DFT results

Calculations on a near-interface V_As in a pseudomorphic In₀.₅Al₀.₅As/In₀.₅Ga₀.₅As(001) heterostructure (3.7 Å into the In0.5Ga0.5As from interface 1, at a site bonded to 2 Ga + 2 In) with HSE06 hybrid DFT (remark: one site in one model; one charge is only metastable; the defect moves or rebonds away from this site; not converged with the cell's size; this method missed its lab check) yield a vertical trap level above E_V of In₀.₅Ga₀.₅As, charge state -2 → -3 of 1.23 eV, a Franck-Condon relaxation energy in charge state -3 after the vertical transition from -2 of 0.24 eV, a vertical trap level above E_V of In₀.₅Ga₀.₅As, charge state -3 → -2 of 0.77 eV, a Franck-Condon relaxation energy in charge state -2 after the vertical transition from -3 of 0.22 eV and a mass-weighted structural difference between the equilibrium geometries in charge states -2 and -3 of 5.6 amu^½ Å.

Calculations on Ga-vacancy defect near the interface of a pseudomorphically strained In₀.₅Ga₀.₅As epilayer on InP(001) (5.2 Å into the In0.5Ga0.5As from interface 1, at a site bonded to 4 As) with HSE06 hybrid DFT (remark: one site in one model; one charge is only metastable; the defect moves or rebonds away from this site; not converged with the cell's size; this method missed its lab check; includes rebonding) yield a vertical trap level above E_V of In₀.₅Ga₀.₅As, charge state +2 → +1 of 0.06 eV, a Franck-Condon relaxation energy in charge state +1 after the vertical transition from +2 of 0.57 eV and a mass-weighted structural difference between the equilibrium geometries in charge states +2 and +1 of 33.1 amu^½ Å.